Calculated properties

formula, system, method, remark, result
germanium (Ge), "substitutional Bi atom adjacent to a substitutional S atom, at the measured lattice, charge -1, atom: Bi with 4 Ge at 2.71 to 3.17 Å and 1 S at 3.19 Å, part of the defect", r2SCAN ΔSCF, "such values missed their lab check, which had only other elements; one k-point can split like atoms by about 0.3 eV; the frozen core may make Bi's shifts too large", core-level Bi 4f binding-energy shift (relative to Bi on Ge's site at charge +1) -0.99 eV; initial-state part of the Bi 4f shift (relative to Bi on Ge's site at charge +1) -0.95 eV; final-state (screening) part of the Bi 4f shift (relative to Bi on Ge's site at charge +1) -0.04 eV
elemental silicon (Si), "substitutional Bi atom adjacent to a substitutional Pt atom, charge +1, atom: Bi with 3 Si at 2.57 to 2.65 Å and 1 Pt at 2.62 Å, part of the defect", PBEsol ΔSCF on r2SCAN geometries, "such values missed their lab check, which had only other elements; the ground state's spin is unsure; one k-point can split like atoms by about 0.3 eV; the frozen core may make Bi's shifts too large", core-level Bi 4f binding-energy shift (relative to Bi on Si's site at charge +1) -0.41 eV